Simulation summary

Compound  Symmetry  Theory  Atomic volume [Å³ per atom]
Li<sub>2</sub>AlRhO<sub>4</sub>  P2/m, #10  LDA  8